rev-vdW-DF2 run on amorphous SiO2 surface with 4.1 OH groups per nm², band of the Si-O stretch of OH bonded to Si (mixed with the bend of OH bonded to Si; motion of the slab's own bonds; the higher in wavenumber of 2 such; one mode per cell) at the reacting site after the step O-H* + SiMe3(OMe) → O-SiMe2(OMe)* + CH4, A_cell = 1.5 nm² (remark: one small patch, and a learned potential made the glass; the product may have lower forms) finished: mean length of the stretching bonds = 1.610 Å